DFT results

- Co3Ge [Pm-3m]: MACE-MPA-0 (machine-learned potential) frequency of the highest optical mode at Γ in the computed cell 250.9 1/cm
- orthorhombic CsLi3Cl4 [No. 65]: DFT-PBEsol frequency of the highest optical mode at Γ in the computed cell 311.3 1/cm
- monoclinic RhClIBr [No. 5]: HSE06+D3 frequency of the highest optical mode at Γ in the computed cell 300.9 1/cm, RhClI2–RhClBr2 mixing energy (C2/m endmembers as reference) 6.260 meV per atom
- LaYO3 [R-3]: DFT-PBEsol frequency of the highest optical mode at Γ in the computed cell 546.9 1/cm
- orthorhombic Ag2SiS3 [No. 44]: DFT-PBEsol (remark: doubtful: it relaxed to a cell whose proportions differ from the given one's by over 8%) frequency of the highest optical mode at Γ in the computed cell 568.0 1/cm
- monoclinic InGa2AlP2As2 [No. 8]: DFT-HSE06 frequency of the highest optical mode at Γ in the computed cell 425.2 1/cm, In3AlP2As2–Ga3AlP2As2 mixing energy (Cm endmembers as reference) 14.36 meV per atom
- tetragonal LuInV2O8 [No. 119]: PET-MAD-S 1.6 (machine-learned potential) frequency of the highest optical mode at Γ in the computed cell 925.0 1/cm
- tetragonal CsKNaH2F [No. 107]: DFT-PBEsol frequency of the highest optical mode at Γ in the computed cell 939.5 1/cm
- orthorhombic InAsO4 [No. 65]: DFT (LDA) frequency of the highest optical mode at Γ in the computed cell 772.7 1/cm
- Zn3CdSb8 [P1]: DFT-PBEsol frequency of the highest optical mode at Γ in the computed cell 207.1 1/cm, ZnSb2–CdSb2 mixing energy (Pna21 endmembers as reference) 4.864 meV per atom
- orthorhombic Na2HgBrCl3 [No. 38]: DFT-r2SCAN frequency of the highest optical mode at Γ in the computed cell 201.4 1/cm, Na2HgBr4–Na2HgCl4 mixing energy (Cmmm endmembers as reference) -7.448 meV per atom
- TlCuAgInCl6 [R3]: DFT-r2SCAN frequency of the highest optical mode at Γ in the computed cell 274.2 1/cm
- monoclinic Sc2Cu2S2TeSe [No. 8]: DFT-HSE06 frequency of the highest optical mode at Γ in the computed cell 318.3 1/cm, ScCuSSe–ScCuSTe mixing energy (C2/m endmembers as reference) 11.11 meV per atom
- Fr2TlIn3Cl6 [Amm2]: DFT-PBEsol (remark: doubtful: the cells may differ in a second way, such as a distortion that only some of them made, so their differences needn't come from the stated change) frequency of the highest optical mode at Γ in the computed cell 163.3 1/cm
- cubic NbTa2 [No. 227]: DFT-HSE06 frequency of the highest optical mode at Γ in the computed cell 268.9 1/cm
- ZrNb3N4 [Pm-3m]: PET-MAD-S 1.6 (machine-learned potential) frequency of the highest optical mode at Γ in the computed cell 489.6 1/cm
- AgAuSe [P21/m]: DFT-HSE06 frequency of the highest optical mode at Γ in the computed cell 230.4 1/cm
- tetragonal LiCuIn2Se4 [No. 121]: DFT-HSE06 frequency of the highest optical mode at Γ in the computed cell 349.2 1/cm
- monoclinic Cs2Cu2TeSe [No. 6]: DFT-r2SCAN frequency of the highest optical mode at Γ in the computed cell 311.5 1/cm, CsCuSe–CsCuTe mixing energy (Cmcm endmembers as reference) 4.763 meV per atom
- triclinic Mg4Hg2TeS5 [No. 1]: DFT-PBEsol frequency of the highest optical mode at Γ in the computed cell 357.6 1/cm, Mg2HgTe3–Mg2HgS3 mixing energy (Cc endmembers as reference) 25.07 meV per atom
- monoclinic Ba8SiGe3O16 [No. 6]: DFT-PBEsol frequency of the highest optical mode at Γ in the computed cell 881.0 1/cm, Ba2SiO4–Ba2GeO4 mixing energy (Pnma endmembers as reference) 1.954 meV per atom
- monoclinic TeOS [No. 11]: r²SCAN+D3(BJ) frequency of the highest optical mode at Γ in the computed cell 620.3 1/cm
- ScSeCl [Pmmn]: r²SCAN+D3(BJ) frequency of the highest optical mode at Γ in the computed cell 324.8 1/cm
- triclinic Ta4Mn [No. 2]: PET-OMat-S (machine-learned potential) frequency of the highest optical mode at Γ in the computed cell 218.2 1/cm
- BaSrAu4O4 [I-4m2]: MACE-MPA-0 (machine-learned potential) frequency of the highest optical mode at Γ in the computed cell 505.6 1/cm
- cubic La3ScS [No. 221]: DFT-r2SCAN frequency of the highest optical mode at Γ in the computed cell 322.9 1/cm
- monoclinic HgCd2TeSe2 [No. 8]: Stillinger-Weber (force field) frequency of the highest optical mode at Γ in the computed cell 241.9 1/cm
- delafossite AgInO2: DFT-r2SCAN frequency of the highest optical mode at Γ in the computed cell 611.5 1/cm
- tetragonal Hf2Nb2Zn [No. 139]: MACE-MPA-0 (machine-learned potential) frequency of the highest optical mode at Γ in the computed cell 190.1 1/cm
- LiHfSe2 [P-3m1]: PET-OMAD-S (machine-learned potential) frequency of the highest optical mode at Γ in the computed cell 315.7 1/cm
- trigonal CaMg2N2 [No. 164]: DFT-PBEsol frequency of the highest optical mode at Γ in the computed cell 528.8 1/cm
- monoclinic La4Ti4SiGeO18 [No. 8]: DFT-r2SCAN frequency of the highest optical mode at Γ in the computed cell 1028 1/cm